| Crystal | Symmetry | System | Method | Remark | Result |
|---|---|---|---|---|---|
| antipolar ZrO2 (orthorhombic, Pbca, No. 61) with site occupancies of 12.5% Ta (cation) and 6.25% N (anion) | - | stress-free, one quasi-random Zr28Ta4O60N4 cell | r²SCAN+rVV10 | - | effective coordination number of O 3.4; mean bond length of O 2.139 Å |
| C2H4 adsorbate on W(110) | - | - | rev-vdW-DF2 | - | shortest bond from adsorbate C to surface W 2.18 Å; shortest bond from adsorbate H to surface W 2.02 Å; longest C-H bond length within the adsorbate 1.17 Å; C-C bond length within the adsorbate 1.52 Å |
| AlH2(CH2CHCH2) adsorbed on IrAl(110) exposing both Al and Ir atoms | - | - | rev-vdW-DF2 | this method missed its lab check; a bond is so stretched that an adsorbate may be little more than its pieces | adsorption energy (negative if bound) -3.72 eV; formation energy (against Al(s), CH4(g) and H2(g)) 0.37 eV |
| Ga2NiLu | Cmcm, orthorhombic | r2SCAN structure, axes a < c < b | HSE06 + Boltzmann transport with a constant mean free path | the same calculation in r2SCAN missed its lab check | apparent carrier density from the size of the mean Hall coefficient at 295 K 1.54 ×10²² cm⁻³; Hall mobility at 295 K per nm of mean free path 2.53 cm²/(V s) |
| bixbyite In2O3 | Ia-3, cubic | point defect Zr(In), on the 24d site with 6 O neighbours at a mean 2.19 Å | HSE06 + a hydrogenic model with r²SCAN's band mass | less sure for a partly filled d or f shell; the host's gap may be too narrow; this method missed its lab check | transition level above valence band (+1/0) 2.58 eV; transition level below conduction band (+1/0) 0.03 eV |
| Ge-Ge bond breaking by HF in aqueous germanium etching (cluster model GeH(GeH3)F-GeH3) | - | 3 further explicit waters, etchant at 1 mol/L, associative path | LC-ωPBE-D3(BJ)/SMD//B3LYP-D4 | this method missed its lab check; ωB97M-V's barriers for Ge and SiGe are far above those from measured etch rates | Gibbs energy barrier at 25 °C (largest rise from the reactants or any minimum reached first) 163.5 kJ/mol; log10 of the Eyring rate per bond in s⁻¹ (25 °C, 1 mol/L of etchant) -15.9 |
| NH2/NH-terminated amorphous Si3N4 (4.3 NH2/nm², 4.3 NH/nm²) | - | reaction [C5H7O2]* + Mo(MeCp)(CO)2(NO) → [C5H7O2]Mo(MeCp)(CO)(NO)* + CO (Mo(MeCp)(CO)2(NO) = dicarbonyl(methylcyclopentadienyl)(nitrosyl)molybdenum) at a full inhibitor layer of acetylacetone (enol) (bound by Hacac + NH2* → C5H7O2* + NH3; 3.4 per nm²), 1.16 nm² cell, gas at 10 Pa | transition-state theory on r²SCAN+rVV10 | not checked against measurements; from a constrained structure, not a true saddle; its edge-sharing tetrahedra may be unusually reactive; one patch of a glass that a learned potential made; the slab has a lower form; with estimated vibrations | log10 of the net rate per site in s⁻¹, ignoring competing reactions (150 °C) -14.8; log10 of the net rate per site in s⁻¹, ignoring competing reactions (250 °C) -12.3; log10 of the net rate per site in s⁻¹, ignoring competing reactions (350 °C) -10.6 |
| (0001)-oriented α-quartz (SiO2) with 9.7 × 10¹⁴ geminal surface hydroxyls per cm² | - | etch step (*O)Si(OH)3 + H3PO4(g) → *OH + Si(OH)3(OPO(OH)2)(g) (H3PO4 breaking the last Si-O back bond; once the site has reacted with 1 H2O), 1.44 nm² cell | rev-vdW-DF2//r²SCAN+rVV10 | r2SCAN+rVV10 missed its lab check on barriers; a barrierless path may exist; a higher saddle may lie on the way | activation barrier (from the adsorbed state) 1.50 eV; transition-state energy (relative to the separated reactants) 0.37 eV; reverse barrier (from the adsorbed products) 1.21 eV; overall barrier (largest rise from any state to a later one, desorption included) 1.64 eV |
| amorphous InGaZnO4 of low density (5.24 g/cm³) | - | Ga atom (bonded to 4 O; 3.74 Å from the defect) at an O vacancy holding two H (charge 0; as two H on metals; the missing O was bonded to 2 Ga and 1 Zn; nearest metals Ga at 1.9 Å, Zn at 2.1 Å, Ga at 2.2 Å, In at 3.4 Å and Ga at 3.7 Å) | r2SCAN meta-GGA | not checked against measurements; a learned potential made the glass; with the core hole its sign may differ | initial-state Ga 1s binding-energy shift (relative to its element's mean in the defect-free film) 0.25 eV; initial-state Ga 1s binding-energy shift (relative to the same atom without the defect) -0.01 eV |
| perovskite CaTiO3 with 1 Ti replaced by Si in a supercell of 8 formula units | - | stress-free, space group P-1, pseudocubic axes a ≤ b ≤ c | DFT-LDA | the same calculation in r2SCAN+rVV10 missed its lab check | soft-mode frequency along a 104 cm-1; soft-mode frequency along b 116 cm-1; soft-mode frequency along c 95 cm-1; soft-mode share of the ionic permittivity along a 0.19; soft-mode share of the ionic permittivity along b 0.12; soft-mode share of the ionic permittivity along c 0.18 |
| polar o-phase (Pca21) HfO2 (011) film with 4 layers of metal ions and vacuum on both sides | - | polar axis c, with 1 × (OH⁻ added on the positive face and H⁺ added on the negative face) per 37 Å² cell | r²SCAN+rVV10 | not checked against measurements | mean bond length in cation layer 1 (counted from the polarization's positive face) 2.075 Å; mean bond length in cation layer 2 (counted from the polarization's positive face) 2.124 Å; mean bond length in cation layer 3 (counted from the polarization's positive face) 2.134 Å; mean bond length in cation layer 4 (counted from the polarization's positive face) 2.075 Å |
| gaseous Sc(MeCp)⁺ | - | cation of: (methylcyclopentadienyl)scandium | ωB97M-V//ωB97X-D3(BJ) | - | ground-state spin multiplicity 2 |
| orthorhombic Pca2_1 HfO2 with La and Ce on 6.25% and 3.12% of the cation sites and compensating V_O on 1.56% of the O sites | - | stress-free, one quasi-random Hf29La2CeO63 cell, uniform polarization reversal through the tetragonal structure | r²SCAN+rVV10 | this method missed its lab check; the tetragonal structure is distorted; real films switch at far lower fields | intrinsic coercive field from the path's steepest slope (forward) 22.8 MV/cm; intrinsic coercive field from the path's steepest slope (backward) 10.6 MV/cm |
| a single Cu adatom on one layer of pseudomorphic Ni on Co(0001) | - | - | RPBE | the added element's arrangement is assumed | distance to the nearest Ni atom (at the easiest hop's saddle) 2.36 Å; height above the clean surface's outermost atom (at the easiest hop's saddle) 1.93 Å; Bader charge (at the easiest hop's saddle) 0.04 e; magnitude of its Hirshfeld spin moment (at the easiest hop's saddle) 0.02 μB |
| gaseous AlBr3⁻ | - | doublet, anion of: aluminium tribromide | ωB97X-D3(BJ) | - | Al-Br distance (center to ligand) 2.355 Å; Br-Al-Br angle 107 degrees |
| gas-phase dissociative electron attachment e⁻ + SnMe3(acac) → SnMe2(acac) + CH3⁻ | - | acac: acetylacetonato | r²SCAN-D4//ωB97X-D3(BJ) | not checked against measurements | thermochemical threshold energy at 0 K 2.64 eV |
| a 4-atom Zn cluster on Si(111), with one H on each top Si atom | - | lowest form found, unreacted with the surface | HSE06+D3(BJ)//r²SCAN+rVV10 | the same calculation in r2SCAN+rVV10 missed its lab check | binding energy per atom against isolated adatoms (positive if bound) 0.10 eV; binding energy per atom against free atoms (positive if bound) 0.36 eV; energy to split into adsorbed clusters of 2 and 2 atoms 0.18 eV |
| complexation equilibrium [MoCl3(OH)(H2O)2] + H⁺ + Cl⁻ ⇌ [MoCl4(H2O)2] + H2O in aqueous medium | - | - | LC-ωPBE-D3(BJ)/SMD//B3LYP-D4 with no outer waters and a literature proton hydration energy | not checked against measurements, and ωB97M-V/SMD's mean absolute error on binding constants is 8.1 log units | log10 of the equilibrium constant at 25 °C 1.9 |
| a regular Si-Si bond near the interface of Si4O5N2 on Si(001) | - | 0.1 Å into the amorphous Si4O5N2 from interface 2, total charge 0, reaction: Si-Si + HF → Si-F + H-Si | RPBE | one path at one site in one model; the reactants have a lower arrangement; not checked against measurements | forward barrier 1.33 eV; reaction energy (final less initial state) 0.58 eV |
| interstitial O in amorphous In-Zn oxide (In:Zn = 1:1) | - | at a site where it rests at charge 0 as a peroxide ion, with O bonded to Zn at 1.97 Å, In at 2.33 Å, In at 2.40 Å, and O bonded to In at 2.17 Å, Zn at 2.35 Å, In at 2.38 Å | HISS | a learned potential made the glass; not checked against measurements, and a related check on crystals missed; a single hole may be bound too weakly; one site in one model | effective correlation energy U -1.05 eV |
| wurtzite Al0.67Sc0.33N co-doped with Ca (4.17% of cation sites) and Ti (4.17% of cation sites) | - | stress-free, one quasi-random Al28Sc16Ti2Ca2N48 cell | DFT (PBEsol) | the same calculation in r2SCAN+rVV10 missed its lab check | electromechanical coupling kt² 26.2 % |
| decomposition of surface-bound MoOBr2 to surface-bound MoOBr and bromine adatom on Mo(111) | - | - | harmonic transition-state theory on r²SCAN+rVV10//rev-vdW-DF2 | the same calculation in rev-vdW-DF2 missed its lab check on barriers; the saddle has no imaginary mode on a rigid slab | log10 of the forward rate constant in s⁻¹ (200 °C) 11.0; log10 of the forward rate constant in s⁻¹ (300 °C) 11.3; log10 of the forward rate constant in s⁻¹ (400 °C) 11.5; log10 of the backward rate constant in s⁻¹ (300 °C, per site at unit coverages) 7.9 |
| atomic N adsorbed on Si-terminated NiSi2(111) | - | - | r²SCAN+rVV10//rev-vdW-DF2 | the same calculation in rev-vdW-DF2 missed its lab check | formation energy (against NH3(g) and H2(g)) 1.75 eV |
| aqueous-phase deprotonation reaction [Rh(OH)(H2O)5]²⁺ → [Rh(OH)2(H2O)4]⁺ + H⁺ | - | - | ωB97M-V/SMD//B3LYP-D4 with no outer waters and a literature proton hydration energy | this method missed its lab check; the method's mean absolute error on like measurements is 4.1 log units | pKa at 25 °C -0.7; standard Gibbs energy of reaction at 25 °C -4.0 kJ/mol |
| tetragonal HfO2:Al,Nb (P42/nmc, 6.25% Al and 6.25% Nb relative to all cations) | - | clamped to the polar phase's (001) plane at 0% biaxial strain, in its own lowest orientation, one quasi-random Hf28Al2Nb2O64 cell | r²SCAN+rVV10 | the tetragonal cell is distorted, and is tetragonal only on average | mean Born effective charge of Al 3.25 e; mean Born effective charge of Hf 5.17 e; mean Born effective charge of Nb 6.06 e; mean Born effective charge of O -2.55 e |
| aqueous complexation of [Hf(OH)4(H2O)2] by C2H4O2 to produce [Hf(C2H3O2)(OH)3(H2O)3] | - | ligand, in any protonation state: acetate | r²SCAN-D4/SMD//B3LYP-D4 with 12 explicit outer waters | not checked against measurements, and ωB97M-V/SMD's mean absolute error on binding constants is 1.8 log units | log10 of the equilibrium constant at 25 °C 4.6 |
| Ge–H bond-breaking reaction between H3PO4 and the GeH(GeH3)2–H cluster model of Ge in water | - | 3 further explicit waters, etchant at 1 mol/L, direct path with no adduct | ωB97M-V/C-PCM//B3LYP-D4 | this method missed its lab check | Gibbs energy of the reactant complex relative to the separated reactants (25 °C) 43.0 kJ/mol; Gibbs energy of the transition state relative to the separated reactants (Ge-O forms, Ge-H breaks and 3 H transfers, 25 °C) 161.2 kJ/mol; Gibbs energy of the product complex relative to the separated reactants (25 °C) 21.2 kJ/mol |
| monoclinic (P21/c) ZrO2 with Y on 6.25% of the cation sites and compensating vacancies on 1.56% of the O sites | - | clamped to the polar phase's (111) plane at +2% biaxial strain, in its own lowest orientation, one quasi-random Zr30Y2O63 cell | DFT-LDA | not checked against measurements | mean static permittivity (at fixed strain) 20.3; static permittivity normal to the film (at fixed strain, with its long axis at about 55° to the film's normal, its twofold axis at about 55° to the film's normal and the normal within its obtuse angle) 20.7; mean optical permittivity 5.36; lowest principal static permittivity (at fixed strain) 17.7; middle principal static permittivity (at fixed strain) 21.3; highest principal static permittivity (at fixed strain) 22.0 |
| clean AlN(0001) with N adatoms | - | reaction 2 N (adatoms) → N2(g) (desorption of a group V dimer) at two adatoms in neighbouring hollows (bare N and bare N), not counting the cost of moving one adatom there from the 2×2 pattern, 1.00 nm² cell | RPBE//r²SCAN+rVV10 | not checked against measurements; its electronic state is in doubt; the products lie above the transition state; the saddle covers only part of the step | activation barrier 2.99 eV |
| gaseous SnMe3(OH)⁻ | - | doublet, anion of: hydroxotrimethyltin | ωB97X-D3(BJ) | the ion is at best metastable | largest C-Sn-O angle 162 degrees |
| 4H-SiC | - | point defect Be(C), 4H polytype, quasi-cubic (k) C site, charge +4, Be relaxed off the site, like an interstitial beside a vacancy, no free-carrier scattering, 1e20 defects/cm³, averaged over directions | PBEsol (partly with r²SCAN force constants) + T-matrix and Boltzmann transport | the same calculation in r2SCAN missed its lab check on dopants that give free carriers; the defect's scattering is probably a little low; from a small supercell, whose images affect the defect strongly | lattice thermal conductivity at 300 K (with only the defect's force-constant change) 175 W/(m K) |
| Si0.5Ge0.5(100)-(2×1):H (one H per dimer atom) | - | etch step (*Si)Si(OH)3 + H2O(g) → *SiH + Si(OH)4(g) (H2O breaking the last Si-Si back bond; once the site has reacted with 2 H2O), at the Si that starts bonded to O at 1.63, O at 1.64, O at 1.65 and Si at 2.36 Å, whose 2.36 Å bond breaks, 1.22 nm² cell | r²SCAN+rVV10 | this method missed its lab check on barriers; one random arrangement of the alloy | activation barrier (from the adsorbed state) 1.49 eV; transition-state energy (relative to the separated reactants) 1.00 eV |